| Formula | Case | Theory | Highest kinetic energy reached by any atom except the primary knock-on atom after a recoil of 32.6 eV [eV] | Highest kinetic energy reached by any atom except the primary knock-on atom after a recoil of 35.7 eV [eV] |
|---|---|---|---|---|
| BN | recoiling B atom, hexagonal BN structure, bonded to 3 N, 192-atom cell at 0 K, at r2SCAN+rVV10's lattice, kicked along [-0.54 -0.46 1 0.4], 43° from pointing at a bonded neighbour, on a line that passes 0.8 Å from the B atom 5.0 Å ahead | r2SCAN molecular dynamics | 3.0 | 3.6 |